Computed values

At the rev-vdW-DF2 level, an adatom of H on free-standing monolayer MoSi2N4 (remark: a shallow level, mostly set by the cell's size; depends on the cell's size; one charge is never the lowest in HSE06 (negative U); such values missed their lab check) shows a (+1/0) defect level above the top of the valence band of 1.21 eV, a (+1/0) defect level below the bottom of the conduction band of 0.56 eV and a (+1/0) charge transition level relative to the vacuum level of -4.37 eV. According to rev-vdW-DF2, P2 Pd15 [R$\bar{3}$] (remark: not checked against measurements; counts from a falsely ferromagnetic state of an element) has a formation energy from the elements (from solid Pd and black phosphorus) of -0.24 eV per atom. According to ωB97M-V//ωB97X-D3(BJ), the gas-phase dissociative electron attachment e⁻ + CoCp(NH3) → Co(NH3) + Cp⁻ (remark: not checked against measurements; a ground state's spin is unsure) has a minimum energy thermochemically required for the reaction at 0 K of 1.71 eV. At the ωB97M-V/SMD//B3LYP-D4 level, the aqueous cleavage of the B-O bond of [B(OH)2F-OSiH3]⁻ (a cluster model of borosilicate glass) by acid hydrolysis with H3O⁺ (3 additional explicit water molecules, 1 M etchant, dissociative pathway) (remark: this method missed its lab check; the change with temperature is unreliable) shows a free energy of activation ΔG$_{act}$ (80 °C, max. rise from reactants or any prior minimum) of 33.5 kJ mol⁻¹, a common logarithm of the transition-state theory (TST) rate per bond per second in 1 molar etchant at 80 °C of 7.9, a free energy of activation ΔG$_{act}$ (160 °C, max. rise from reactants or any prior minimum) of 48.4 kJ mol⁻¹ and a common logarithm of the transition-state theory (TST) rate per bond per second in 1 molar etchant at 160 °C of 7.1. According to ωB97X-D3(BJ), the gas-phase ligand exchange IrF6 + BCl3 → IrClF5 + BCl2F has a bond length r(Ir–F) (reactant 1, reacting bond) of 1.83 Å, a Mayer bond order of the reacting Ir-F bond in the first reactant of 0.96, a Hirshfeld partial charge on the Ir atom of the first reactant of 0.87 e, a d(B–Cl) of the reacting bond in the second reactant of 1.74 Å, a second-reactant Mayer bond order for the B–Cl bond that undergoes reaction of 1.33 and a net atomic charge of B in the second reactant from Hirshfeld analysis of 0.16 e. At the HSEsol level, the $\mathrm{Va_{La}}$–$\mathrm{Va_{O}}$ pair in rhombohedral lanthanum aluminate [R$\bar{3}$c] (most favourable atomic arrangement for each defect charge) (remark: not checked against measurements) shows a (0/-1) defect level above the top of the valence band of 0.46 eV. At the RPBE//rev-vdW-DF2 level, the reaction Al(iPr-amd)I2* → Al(iPr-amd)I* + I* on Al/Co-terminated CoAl(110) (iPr-amd: N,N'-diisopropylacetamidinate) (remark: the program warned about an electronic state) shows a transition-state energy referenced to the vapour-phase reactant of -1.33 eV. According to LAK on r2SCAN geometries, a Zn atom (bonded to 5 O; to 6 O without the defect; 2.81 Å from the defect) at interstitial H (charge +1; as a hydroxyl; nearest metals In at 2.5 Å, In at 2.7 Å, In at 2.8 Å, Zn at 2.8 Å and In at 2.9 Å) in amorphous oxide with a metal composition of In:Ga:Zn = 2:1:2 (remark: such values missed their lab check; a learned potential made the glass; includes a lasting rearrangement of the glass) has a ⁶⁷Zn C_Q of -31.9 MHz.